Calculated properties

[PBEsol] N site occupied by O in a stack of amorphous Al2O3 between two TiN(001) contacts, located in the electrode at a distance of 4.2 Å from interface #1, CN = 6 (Ti), areal concentration 8.6×10¹³ cm⁻² (remark: one site in one model): atoms-in-molecules (AIM) net charge on the oxygen atom = -1.40 e